r2SCAN+rVV10 predicts that Cu2InAlO4 (No. 164) (lattice fixed to that of Cu2GaAlO4) has an electron band mass of 0.59 m_0.
PBE predicts that TiCoIrAl (No. 47) ((010)-plane biaxial strain: -1%) has a volume per atom of 13 Å3/atom.